Calculated properties

Q: What does DFT (r2SCAN) give for Mg at the Σ9 (114)[1-10] symmetric tilt grain boundary in bcc W (substituting for W, 1.17 solute atoms per nm²)?
A: The shortest Mg-W distance is 2.82 Å, the Bader charge of the Mg solute is 1.60 e and the expansion normal to the boundary, relative to the clean one is 0.03 Å.